DFT results

We ran HSE06 ΔSCF on r2SCAN+rVV10 geometries on a surface Hf atom (bonded to 5 O, and to N of the adsorbate; 0.6 Å below the adsorbate-free surface's top heavy atom; one of 2 alike) beside reacted Ta(NMe2)5 (split into C8H24N4Ta (on Hf and O) and C2H6N (on Hf)) on pristine monoclinic HfO$_2$(001) (coverage 0.95 per nm²) (remark: its lab check passed, but had no case like this; the surface is metastable, as it has a lower form; includes a rearrangement of the slab; its calibration, in a metal, may not carry over; other products may be lower; less sure for a transition metal in a compound) and found that its Hf 4f7/2 binding energy (referenced to the vacuum level of the adsorbate-free surface, calibrated to one measured line) is 21.61 eV.